compound, space group, theory, remark, result
filled skutterudite YFe₄P₁₂, -, GGA-PBEsol, -, Voigt-Reuss-Hill Poisson ratio ν_VRH 0.217
Mn₂Fe₂PdNi₅, "Pmmm, orthorhombic", GGA-PBEsol, -, "Voigt-Reuss-Hill Poisson ratio ν_VRH 0.291; longitudinal sound velocity v_l (polycrystalline) 5.350 km s⁻¹; speed of sound (shear waves, polycrystal) 2.905 km s⁻¹; Debye temperature (elastic) 428.9 K"
Ca₄Ru₄B₃C, "I4mm, tetragonal", GGA-PBEsol, doubtful, Voigt-Reuss-Hill Poisson ratio ν_VRH 0.224
Sr₂ZrMnO₆, "Fm3̄m, cubic", r²SCAN, not the ground state, "Voigt-Reuss-Hill Poisson ratio ν_VRH 0.248; longitudinal sound velocity v_l (polycrystalline) 7.650 km s⁻¹; speed of sound (shear waves, polycrystal) 4.425 km s⁻¹; Debye temperature (elastic) 632.0 K"